Calculated properties

Compound & System & Theory & Remark & C 1s binding energy shift vs. gas-phase acetylacetone (reference C bonded to O and 2 C, bond lengths to non-H atoms 1.31, 1.38 and 1.49 Å) [eV] \\
\hline
α-cristobalite SiO$_{2}$(101) surface with 4.9 Si-CH$_{3}$ groups per nm² & C atom (in C5H8O2; bonded to O and 2 C, and to C of the surface) of reacted acetylacetone (enol) (turned into C6H11O2 (with CH3 from the slab, on Si)), adsorption density 0.61 nm⁻² & PBEsol ΔSCF on r2SCAN+rVV10 geometries & not checked against measurements; other products may be lower & -1.20 \\